Q: What does PBEsol give for monoclinic InAlSb2 [#8]?
A: The shortest distance from In to another atom is 2.789 Å.

Task: estimate the r2SCAN result for monoclinic InAlN2 [#8].
Answer: shortest distance from In to another atom 2.111 Å

Task: estimate the r2SCAN result for monoclinic Sr2InTaO6 [#12].
Answer: shortest distance from In to another atom 2.150 Å